First-principles data

When Cs2TeN2 (R-3m, #166) is calculated with BEEF-vdW, the volume is 38.9 Å^3/atom.
We ran DFT-HSE06 on L12 TiRh3 (uniaxial strain ∥ [001]: -1.5%) and found that its lowest optical phonon frequency at Γ (imaginary shown as negative) is 170.1 1/cm.
When AgCuTl2S4 (I-42m) (+2.4% biaxial strain in the (001) plane) is calculated with PET-MAD-S 1.6 (machine-learned potential), the volume is 24.0 Å^3/atom.
When CaMg2S3 (C2/m, #12) is calculated with DFT-r2SCAN, the εs is 13.7.
We ran MACE-MPA-0 (machine-learned potential) on GaAl2P3 (Imm2, #44) and found that its volume is 20.8 Å^3/atom.
We ran rVV10 on NbMoVCrC2 (P4mm, #99) (remark: doubtful: it includes the strain energy of another functional's geometry) and found that its energy relative to the composition-weighted average of NbMoCr2C2 and NbMoV2C2 in their P4mm forms is -24.80 meV atom⁻¹.
When ZrPdIn (P63/mmc, #194) is calculated with HSE12s, the lowest optical phonon frequency at Γ (imaginary shown as negative) is 60.36 1/cm.
When Ir2ZnGe (Fm-3m, #225) is calculated with DFT-HSE06, the calculated Eg is 0.00 eV.
We ran DFT-HSE06 on Ti2VW (Fm-3m, #225) and found that its calculated Eg is 0.00 eV.
When TlErTe2 (R-3m, #166) is calculated with DFT (LDA) (remark: not the ground state), the net magnetic moment μ is 0.68 μB/atom.
When TaZrCrRu (P4mm, #99) is calculated with AM05+SOC, the net magnetic moment μ is 0.13 μB/atom.
When Rb2TeBr5Cl (I4) is calculated with DD-RSH-CAM+SOC, the calculated Eg is 3.49 eV.
When ordered Mg1.5Zn0.5SiO4 (Cm, #8) (uniaxial strain ∥ [001]: +2%) is calculated with DFT-HSE06, the volume is 8.8 Å^3/atom.
When CaHOF (R3m, #160) (+0.8% equibiaxial strain in (0001)) is calculated with DFT-PBEsol, the strain energy Es is 0.680 meV atom⁻¹ and the direction-averaged in-plane stress σip (positive for tension) is 1.011 GPa.
When ordered Sn0.25Ge0.75S0.25Te0.75 (Pm, #6) is calculated with MACE-MPA-0 (machine-learned potential), the lowest optical phonon frequency at Γ (imaginary shown as negative) is 46.12 1/cm.
We ran B3LYP on rhombohedral LaAlO3 (R-3c) (+1.6% biaxial strain in the (10-10) plane) and found that its calculated Eg is 5.69 eV. When unstrained LaAlO3 (perovskite, R-3c) is measured, the band gap is 5.6 eV.